compound; space group; system; theory; result
CsCl-type LuCd (110) surface; #221; film 7.7 angstroms in thickness; r2SCAN; "avg. NN distance rNN 3.150 angstrom; slab thickness d between the centres of the outermost atoms 5.146 angstrom; separation of the closest pair of atoms 3.148 angstrom"
Lu₂NbVO₈; #5; -; PBEsol; ΔHf -3.1 eV atom⁻¹